Computed values

| Formula | Symmetry | Case | Functional | Remark | Calculated band gap [eV] | measured |
|---|---|---|---|---|---|---|
| CsYIn2I4Br2 | P1, no. 1 | +2% uniaxial strain along [001] | HSE06 | - | 3.0 | - |
| CsTaO3 | Cmmm, no. 65 | - | B3LYP | - | 3.8 | - |
| Ag2Al2Se2TeS | P1 | - | LDA | - | 1.1 | - |
| CuAlO2 | I-42d | - | HSE06 | doubtful | 1.6 | - |
| La3Zn2Sn | P4/mmm, no. 123 | - | HSE03 | - | 0.0 | - |
| MnAu4 | I4/m | - | HISS | - | 0.0 | - |
| NaYSeTe | I2_12_12_1, no. 24 | +0.8% biaxial strain in the (001) plane | HSE06 | - | 3.0 | - |
| wurtzite CdS | P6_3mc, no. 186 | -1% uniaxial strain along [0001] | r2SCAN | - | 1.7 | unstrained CdS (hexagonal, P63mc): band gap = 2.42 eV |